C on O's site with added H near the interface of amorphous SiO2 on amorphous InGaZnO4 (model 2), 6.6 Å into the amorphous InGaZnO4 from interface 1 by DFT (r2SCAN) (remark: one site in one model; one charge is only metastable; the glass itself may hold the carrier; the passivant doesn't stay bonded at the defect; a nearby site is lower; a lower state of another sort isn't counted; includes a wider rearrangement of the stack; an unsure charge correction; its depth differs with its charge; the same calculation in HSE06 missed its lab check) → E(+7/+5) − E_V, with E_V of amorphous InGaZnO4 2.27 eV
an O vacancy with added N near the interface of amorphous Al2O3 on amorphous InGaZnO4, 1.5 Å into the amorphous InGaZnO4 from interface 1 by HISS (remark: one site in one model; a metastable level in HSE06; the glass itself may hold the carrier; the defect moves or rebonds away from this site; a nearby site is lower; a lower state of another sort isn't counted; includes a wider rearrangement of the stack; the same calculation in HSE06 missed its lab check) → E(+4/+3) − E_V, with E_V of amorphous InGaZnO4 2.61 eV